Simulation summary

- MgLa2YO [P4/mmm], neutral Y-on-Mg antisite (Y_Mg), 40-atom cell, μ_i = μ_i(pure element): PET-OMAD-S (machine-learned potential) defect formation enthalpy ΔH_f 0.31 eV
- Zr2Ti2Se5S3 [Cm]: r²SCAN+D3(BJ) average volume per atom 22.7 Å³ per atom
- NbV4Pt5 [P4/mmm]: r²SCAN+SOC density of electronic states g(E) within roughly 0.4 eV on either side of the Fermi level 0.730 states/eV per atom
- ordered Ba0.8Ca0.2F2 [I4/m]: GGA-PBEsol bulk modulus K 65 GPa
- Y3ScSb3Te [Amm2]: SG4 density of electronic states g(E) within roughly 0.4 eV on either side of the Fermi level 0.318 states/eV per atom
- Au4AgZn2Al [R-3m], neutral Au-on-Ag antisite, 32-atom cell: r²SCAN+SOC density of electronic states g(E) within roughly 0.4 eV on either side of the Fermi level 0.256 states/eV per atom
- Ta4Co3IrGe4 [R3m]: MACE-MPA-0 (machine-learned potential) average volume per atom 16.8 Å³ per atom
- V2MoAu [P4/mmm]: PET-OMat-S (machine-learned potential) lowest zone-center optical phonon frequency (negative if imaginary) 109.6 1/cm
- YAgTeS [Cmm2]: GGA-PBEsol highest Γ-point phonon frequency of the simulation cell 300.3 1/cm, excess enthalpy over a mechanical mixture of P-421m YAgS2 and P-421m YAgTe2 28.41 meV per atom
- Fe2Zr3Si4 (010) [C2/m], film thickness 5.8 Å: HSE06 hybrid DFT net spin moment 0.56 μ_B/atom
- Sc4SSe5 [C2/m], neutral Sc vacancy (next to 1 S and 5 Se), 30-atom cell: MS0 density of electronic states g(E) within roughly 0.4 eV on either side of the Fermi level 0.139 states/eV per atom
- Hf8C4N [R-3m]: HSEsol density of electronic states g(E) within roughly 0.4 eV on either side of the Fermi level 0.277 states/eV per atom
- Cs2PdSb2 (010) [Cmcm], film thickness 22.6 Å: HSE06 hybrid DFT computed smallest direct gap 1.587 eV
- Bi4Ge3O12 [I-43d], Ti substituting for Bi, 1 in 8: r2SCAN meta-GGA energy of substitution -3.02 eV
- Hf10PtSb5 [C2], neutral Hf vacancy defect (Vac_Hf) (15-fold site), 32-atom cell, μ_i = μ_i(pure element): r²SCAN+SOC (remark: doubtful: it includes the strain energy of another functional's geometry) defect formation enthalpy ΔH_f 1.90 eV
- TiAl3-type Pd3In, Pt at the In position (Pt_In), 1/8 substitution: HSE06 hybrid DFT energy of substitution 2.45 eV
- Sc4FeCo3 [I4/mmm]: PET-OMat-S (machine-learned potential) Voigt–Reuss–Hill shear modulus 51.57 GPa, Young's modulus E in the Hill approximation 134.1 GPa, elastic stiffness coefficient c11 177.5 GPa, elastic stiffness coefficient c12 86.20 GPa, elastic stiffness coefficient c13 70.05 GPa, elastic stiffness coefficient c33 196.2 GPa
- PtNi3Si5 [P3m1], Ga at the Si position (Ga_Si) (site 5 of 5), 1/20 substitution: r2SCAN meta-GGA lattice parameter a 3.758 Å, unit-cell parameter c 9.877 Å, doped-site bond distance d_avg, averaged over the 4 nearest neighbours 2.345 Å, relative variation of the volume per atom 0.552 %
- Ti2InN MAX phase (10-10), film thickness 13.2 Å: DFT-LDA density of electronic states g(E) within roughly 0.2 eV on either side of the Fermi level 0.835 states/eV per atom
- TiSiNbGe3 [C2]: r2SCAN meta-GGA density of electronic states g(E) within roughly 0.2 eV on either side of the Fermi level 0.310 states/eV per atom
- In4GaAl2As7 [R3m], neutral Ga-on-In antisite (Ga_In) (site 4 of 4), 42-atom cell, μ_i = μ_i(pure element): mBEEF (remark: doubtful: it includes the strain energy of another functional's geometry) defect formation enthalpy ΔH_f -0.25 eV
- ordered Hg0.5Zn0.5Se [P1], neutral Zn-on-Hg antisite (Zn_Hg) (site 1 of 2), 32-atom simulation cell: HSE06 hybrid DFT computed largest E_g near the Fermi energy 0.991 eV, computed E_LUMO − E_HOMO 0.991 eV
- MoPt2SiGe2 [Pmc21]: HSE06 hybrid DFT density of electronic states g(E) within roughly 0.4 eV on either side of the Fermi level 0.182 states/eV per atom
- beta-MoGe2 [I4/mmm], V substituting for Mo, 1 in 9: GGA-PBEsol density of electronic states g(E) within roughly 0.4 eV on either side of the Fermi level 0.297 states/eV per atom